With MACE-MPA-0 (machine-learned potential), we obtain for AgTa in Cmmm, orthorhombic a bulk modulus of 133 GPa.
Calculations on MoNbS2Se2 in P3m1, trigonal with PBE+D3(BJ) yield a density of 5.952 g/cm³, a mean distance to the nearest neighbour of 2.475 Å, a lattice constant a of 3.287 Å, a lattice constant c of 12.25 Å and a mean distance from the Nb site to its 6 nearest neighbours of 2.515 Å.